Computed values

## mercury tin selenide (Hg$_{4}$SnSe$_{5}$) [R$\bar{3}$m, rhombohedral]
MACE-MPA-0 (machine-learned potential) results
lowest optical phonon at the zone centre (negative if imaginary): -62.23 cm⁻¹

## Ba$_{2}$Sr$_{2}$LiZn intermetallic [Amm2, orthorhombic]
PET-OMat-S (machine-learned potential) results
lowest optical phonon at the zone centre (negative if imaginary): 41.94 cm⁻¹

## AuK₄RbAs₂ [R3̄m]
MACE-MPA-0 (machine-learned potential) results
lowest optical phonon at the zone centre (negative if imaginary): 41.59 cm⁻¹

## LaHgGa$_{2}$Al$_{4}$ intermetallic [P4/mmm, tetragonal]
PBEsol results
lowest optical phonon at the zone centre (negative if imaginary): 54.57 cm⁻¹

## sodium plutonium oxide (Na$_{3}$PuO$_{4}$) [Fmmm, orthorhombic], +3.6% biaxial strain in the (001) plane, other dimensions held
PBEsol results
lowest optical phonon at the zone centre (negative if imaginary): 39.16 cm⁻¹

## Y2W [I4/mmm]
r²SCAN results
lowest optical phonon at the zone centre (negative if imaginary): 97.42 cm⁻¹

## Ti4Nb4Ta4CoCu3 [P-43m]
MACE-MPA-0 (machine-learned potential) results
lowest optical phonon at the zone centre (negative if imaginary): 66.79 cm⁻¹

## magnesium zinc oxide (MgZn$_{2}$O$_{3}$) [I$\bar{4}$m2, tetragonal]
PBEsol results
lowest optical phonon at the zone centre (negative if imaginary): 116.4 cm⁻¹
mean electronic relative permittivity: 4.198
long-wavelength refractive index (mean over directions): 2.049

## Ga3 In1 P3 Sb1 [P3m1, trigonal]
PET-MAD-S 1.6 (machine-learned potential) results
lowest optical phonon at the zone centre (negative if imaginary): 47.89 cm⁻¹

## Mg2CdCu4O7 [R3m]
MACE-MPA-0 (machine-learned potential) results
lowest optical phonon at the zone centre (negative if imaginary): 27.48 cm⁻¹

## Mg2 S1 Se4 Zn3 [R3m, rhombohedral]
MACE-MPA-0 (machine-learned potential) results
lowest optical phonon at the zone centre (negative if imaginary): 31.90 cm⁻¹

## Hf3FeNi2 [P4/mmm]
PET-OMat-S (machine-learned potential) results
lowest optical phonon at the zone centre (negative if imaginary): 55.83 cm⁻¹

## Fe4PtPdNi2 [Cmmm]
EAM (force field) results
lowest optical phonon at the zone centre (negative if imaginary): 103.3 cm⁻¹

## magnesium titanium oxide (Mg$_{6}$TiO$_{8}$) [Fm$\bar{3}$m, cubic], -1% uniaxial strain along [001]
rigid-ion Morse (force field) results
lowest optical phonon at the zone centre (negative if imaginary): 157.0 cm⁻¹

## LiZrRhPb [F-43m]
optB88-vdW results
lowest optical phonon at the zone centre (negative if imaginary): 140.3 cm⁻¹

## SnGaBa₂P [P2₁/m]
SevenNet-0 (machine-learned potential) results
lowest optical phonon at the zone centre (negative if imaginary): 43.52 cm⁻¹

## Pt$_{6}$Cu$_{3}$AlIn$_{2}$ intermetallic [C2/m, monoclinic]
PBEsol results
lowest optical phonon at the zone centre (negative if imaginary): 58.95 cm⁻¹

## RbNCO [R3m], on the lattice of KNCO
HSE06 results
lowest optical phonon at the zone centre (negative if imaginary): 138.8 cm⁻¹

## SrHfP2O8 [P-3]
MACE-MPA-0 (machine-learned potential) results
lowest optical phonon at the zone centre (negative if imaginary): -68.09 cm⁻¹

## barium calcium yttrium oxide (BaCaY$_{2}$O$_{8}$) [Cm, monoclinic]
MACE-MPA-0 (machine-learned potential) results
lowest optical phonon at the zone centre (negative if imaginary): 76.67 cm⁻¹

## CsHgAlP2 [C2/m]
PET-MAD-S 1.6 (machine-learned potential) results
lowest optical phonon at the zone centre (negative if imaginary): 30.31 cm⁻¹

## zirconium tantalum germanide (Zr$_{5}$TaGe$_{4}$) [P4/m, tetragonal]
PET-OMAD-S (machine-learned potential) results
lowest optical phonon at the zone centre (negative if imaginary): 98.41 cm⁻¹

## Cs2TeI6 [Fm-3m]
PBEsol results
lowest optical phonon at the zone centre (negative if imaginary): 11.96 cm⁻¹
mean electronic relative permittivity: 5.940
long-wavelength refractive index (mean over directions): 2.437
birefringence (extraordinary less ordinary index): 0.000

## F6 N1 O2 V1 [C2/m, monoclinic]
SevenNet-l3i5+D3(BJ) (machine-learned potential) results
remark: doubtful: it relaxed to a cell whose proportions differ from the given one's by over 8%
lowest optical phonon at the zone centre (negative if imaginary): 32.12 cm⁻¹

## TaMo$_{15}$ intermetallic [Pm$\bar{3}$m, cubic]
EAM (force field) results
lowest optical phonon at the zone centre (negative if imaginary): 127.6 cm⁻¹

## FeCu$_{3}$ intermetallic [I4/mmm, tetragonal]
HSE06 results
lowest optical phonon at the zone centre (negative if imaginary): 159.0 cm⁻¹

## C1 Ge8 Sn1 [R3m, rhombohedral]
MACE-MPA-0 (machine-learned potential) results
lowest optical phonon at the zone centre (negative if imaginary): 38.58 cm⁻¹

## La4GeAsSe2 [P2/m]
PET-OMat-S (machine-learned potential) results
lowest optical phonon at the zone centre (negative if imaginary): 73.50 cm⁻¹

## Al2 Be1 N4 Si1 [I$\bar{4}$2m, tetragonal]
PET-OMat-S (machine-learned potential) results
lowest optical phonon at the zone centre (negative if imaginary): 368.1 cm⁻¹

## WMoIr₂Ru₄ [Amm2]
PET-OMat-S (machine-learned potential) results
lowest optical phonon at the zone centre (negative if imaginary): 103.3 cm⁻¹

## ScAgOSe [P4/nmm]
SevenNet-l3i5 (machine-learned potential) results
lowest optical phonon at the zone centre (negative if imaginary): -45.56 cm⁻¹

## chromium selenide (Cr$_{3}$Se$_{4}$) [R$\bar{3}$, rhombohedral]
MACE-MPA-0 (machine-learned potential) results
lowest optical phonon at the zone centre (negative if imaginary): 66.32 cm⁻¹